Computed values

According to optB86b-vdW, CuAsS (P-3m1) (on the lattice of CuAsSe) has a density of states within about 0.2 eV of the Fermi level of 0.312 states/eV per atom. At the rev-vdW-DF2 level, TiRhAu (C2/c, #15) shows a density of states within about 0.2 eV of the Fermi level of 0.479 states/eV per atom. At the PBEsol+SOC level, ScRuCo2C (P4/mmm) (+2% biaxial strain in the (001) plane) shows a density of states within about 0.2 eV of the Fermi level of 0.443 states/eV per atom, a largest spin moment on one atom of 0.569 μB and a largest orbital moment on one atom, in size of 0.007 μB. According to hybrid DFT (HSE06), BaY (Cmmm, #65) has a density of states within about 0.2 eV of the Fermi level of 1.324 states/eV per atom and a mean Fermi velocity of 2.784 10⁵ m/s. According to DFT (LDA), BaIrGe (P4/nmm, #129) (-1.5% biaxial strain in the (001) plane) has a density of states within about 0.2 eV of the Fermi level of 0.766 states/eV per atom. According to vdW-DF3-opt1, Pt (I4/mmm, #139) has a density of states within about 0.2 eV of the Fermi level of 1.125 states/eV per atom, a mean Fermi velocity of 6.557 10⁵ m/s, a Drude plasma energy (mean over directions) of 10.04 eV, a Drude plasma energy (in the basal plane) of 9.820 eV, a Drude plasma energy (along c) of 10.46 eV and a resistivity times mean free path, ρλ (mean over directions) of 3.825 10⁻¹⁶ Ω m². When Pt (Fm-3m) is measured, the plasma energy is 5.1 eV. When Pt (fcc, Fm-3m) is measured, the plasma energy is 5.15 eV (optical). According to HSE12s, Sc2PtAg (P4/mmm, #123) (remark: doubtful) has a density of states within about 0.2 eV of the Fermi level of 0.525 states/eV per atom and a mean Fermi velocity of 6.781 10⁵ m/s. At the SCAN+rVV10 level, ZrNiSi4 (R-3m, #166) shows a density of states within about 0.2 eV of the Fermi level of 0.255 states/eV per atom. According to AM05, WNi2 (P6/mmm, #191) has a density of states within about 0.2 eV of the Fermi level of 0.760 states/eV per atom and a mean Fermi velocity of 4.361 10⁵ m/s. At the hybrid DFT (HSE06) level, W2TaAl3 (Cmmm, #65) shows a density of states within about 0.2 eV of the Fermi level of 0.427 states/eV per atom, a shear modulus (Hill average) of 84.71 GPa, a Young's modulus (Hill average) of 222.0 GPa, a Poisson's ratio (Hill average) of 0.310, a longitudinal speed of sound in a polycrystal of 5.252 km/s and a transverse speed of sound in a polycrystal of 2.753 km/s. According to DFT (PBEsol), Nb4N5 (I4/m, #87) (+0.8% biaxial strain in the (001) plane) has a density of states within about 0.2 eV of the Fermi level of 0.221 states/eV per atom, an energy relative to the unstrained cell of 2.778 meV/atom and a mean in-plane stress, positive in tension of 4.831 GPa. According to HSEsol, Ti2PtSi2 (Immm, #71) has a density of states within about 0.2 eV of the Fermi level of 0.492 states/eV per atom.